- Al₃YN₄ (Cm, no. 8), O interstitial, alloy with ordered site occupancies: r2SCAN O–Al nearest-neighbour bond length for charge +2 1.73 Å